Simulation summary

rev-vdW-DF2 predicts that CH$_{2}$CCHC on the Sc/Si-terminated ScSi(010) surface (c < a < b setting) has a q$_{Bader}$(ads) of -1.99 e, a Δφ on adsorption at 1.16 nm² per adsorbate of 0.39 eV and an ω$_{max}$ of the adsorbate (harmonic) of 3012 cm⁻¹.
RPBE gives Pd at a substitutional site in Mo (remark: the same calculation in PBEsol missed its lab check) an Ω$_{rel}$ of -0.2 Å³, a formation energy sensitivity to equibiaxial tensile strain in the (110) plane, ∂E$_{form}$/∂ε of 3 meV/% and a strain derivative of the defect formation energy under uniaxial tension along [100] of 2 meV/%.